## triclinic WSb2O6 (P-1), Sn(Sb) defect, site 2i at 0.38 0.92 0.33, in the growth that favours it most
r²SCAN with HSE06 band edges results
formation energy (E_F = E_g/2): 1.65 eV

## orthorhombic InGaS3 (Cmc2_1), V(Ga) defect, in the growth that favours it most
r²SCAN+rVV10 with HSE06 band edges results
remark: further charges may be stable
formation energy (E_F = E_g/2): 2.14 eV

## rhombohedral HfS2 (R-3m), O(S) defect, site 6c at 0 0 0.21, in the growth that favours it most
r²SCAN+rVV10 with HSE06 band edges results
formation energy (E_F = E_g/2): 0.56 eV

## FeSi4P4 (P1), N on P's site, site 1a at 0.76 0.64 0.56, in the growth that favours it most
r²SCAN with HSE06 band edges results
formation energy (E_F = E_g/2): 2.01 eV